DFT results

1. Ca₄RhAu₃ (101̄0) surface (R3̄m, rhombohedral), 5.7 Å film: HSE06 (remark: doubtful) electronic DOS in a window of about ±0.2 eV centered on the Fermi energy 0.351 states/eV per atom
2. Ag₆Al (001) surface (I4/mmm, tetragonal), 13.5 Å film: vdW-DF3-opt2 electronic DOS in a window of about ±0.2 eV centered on the Fermi energy 0.231 states/eV per atom